[HISS] Sr2OTe [P4/nmm]: calculated maximum gap around the Fermi energy = 3.192 eV, calculated highest occupied to lowest unoccupied eigenvalue gap = 3.192 eV
[DFT-PBEsol] TaCoNiSi3 [R3m], (11-20) slab, 3.9-Å-thick slab: γ_surf = 2.13 J m⁻²